DFT results

Crystal & Space group & System & Theory & Remark & Electron effective mass [m_e] & experiment \\
\hline
Ga$_{3}$Te$_{2}$S & C2/m & - & r2SCAN+D3(BJ) & - & 0.36 & - \\
BaSr$_{2}$Ti$_{3}$O$_{9}$ & P3m1 & - & DFT-PBE & - & 0.97 & - \\
Ge$_{3}$Si$_{5}$ & Amm2 & - & DFT-PBEsol & doubtful: the gap is so narrow that the bands may be inverted & 0.29 & - \\
WSSe & R3m & 2D form, 2-layer & DFT-PBEsol & - & 0.62 & - \\
Hg$_{2}$InGa$_{3}$Se$_{8}$ & C2 & - & DFT-PBEsol & - & 0.10 & - \\
VCoSi & F$\bar{4}$3m & - & DFT-r2SCAN & - & 0.38 & - \\
Ga2AlInO6 & R3 & - & AM05 & - & 0.26 & - \\
B3P2N & Cmc21 & - & DFT (LDA) & - & 0.37 & - \\
Cs2ZnS2O6 & R-3m & - & DFT-PBE & doubtful: it relaxed to a cell whose proportions differ from the given one's by over 8% & 0.53 & - \\
TiSn$_{2}$S$_{6}$ & C2/m & - & DFT-r2SCAN & - & 1.13 & - \\
BN & Fmm2 & 2D form, 3-layer & DFT (LDA) & - & 0.42 & - \\
Zn$_{3}$CdTe$_{2}$Se$_{2}$ & Fmm2 & - & DFT-PBE & - & 0.07 & - \\
Sb$_{3}$GaSeS$_{3}$Te$_{2}$ & Cm & 2D form, 1-layer & PBEsol+D3(BJ) & - & 0.30 & - \\
SiGe$_{3}$N$_{4}$O$_{2}$ & P1 & - & DFT-PBE & - & 0.37 & - \\
Cd$_{2}$Al$_{3}$CrS$_{8}$ & R$\bar{3}$m & - & DFT-PBE & - & 0.64 & - \\
Y3ScGaInN6 & Cm & - & DFT-PBE & - & 0.32 & - \\
In2O3 & Pbcn & - & SCAN & - & 0.17 & In2O3 (Ia-3): electron mass = 0.3 m_e (crystalline) \\
Ge$_{4}$S$_{2}$SeTe & Pm & 2D form, 1-layer & rev-vdW-DF2 & - & 0.21 & - \\
Hf2ZrSnO8 & I-42m & - & DFT-PBEsol & - & 0.85 & - \\
Bi$_{2}$Te$_{2}$S & R3m & - & PBE+D3(BJ) & - & 0.14 & - \\
CdPbO2 & P4mm & - & r2SCAN+rVV10 & - & 0.35 & - \\
Rb$_{2}$SBr$_{3}$I$_{3}$ & R3m & - & PW91 & doubtful & 0.26 & - \\
Bi$_{2}$Sb$_{2}$Se$_{3}$Te$_{3}$ & Cm & - & PBE+D3 & - & 0.14 & - \\
BiSb$_{3}$Te$_{6}$ & Pm & 2D form, 1-layer & PBE+D3(BJ) & - & 0.10 & - \\